formula	space group	system	theory	remark	result
AgCu<sub>2</sub>AuSn<sub>2</sub>	I4mm, #107	+1.8% shear strain between [110] and [001]	vdW-DF-cx	-	average DOS within approximately ±0.2 eV of the Fermi level 0.303 states/eV per atom; E<sub>strain</sub> 0.227 meV atom⁻¹; stress in shear 0.207 GPa
Zr<sub>2</sub>N<sub>2</sub>Se	P6<sub>3</sub>/mmc, #194	at 8 GPa	DFT-LDA	without LO-TO splitting	maximum zone-center phonon frequency (no LO-TO splitting) 658 1/cm
Ga<sub>2</sub>NAs	P3m1, #156	+1% biaxial strain in the (0001) plane	DFT (PBEsol)	-	V/N 16.9 Å³/atom
Ti3VAl2N2	P3m1	-	r2SCAN meta-GGA	-	average DOS within approximately ±0.2 eV of the Fermi level 0.526 states/eV per atom
K<sub>2</sub>Al<sub>2</sub>Se<sub>3</sub>Te	C2, #5	on the lattice of Ag2Al2Se3Te	HSE06 hybrid DFT	-	computed lowest direct band-gap energy E<sub>dir</sub> 3.592 eV
La<sub>2</sub>C<sub>2</sub>N<sub>4</sub>ClF	Pm, #6	-	r2SCAN meta-GGA	-	crystal density 4.467 g/cm³; avg. NN distance r<sub>NN</sub> 1.786 angstrom; unit-cell edge length a 5.408 angstrom; lattice parameter b 3.896 angstrom; cell length c 7.307 angstrom; angle between the a and c axes of the conventional cell 95.45 degrees
Nb3RuCN2	Imm2	-	PET-MAD-S 1.6 (machine-learned potential)	-	min. optical phonon freq. at Γ (imag. as negative) -107.3 1/cm
Y<sub>2</sub>Ni<sub>4</sub>Si<sub>2</sub>AsP	Amm2, #38	-	r2SCAN meta-GGA	-	enthalpy of formation -0.96 eV atom⁻¹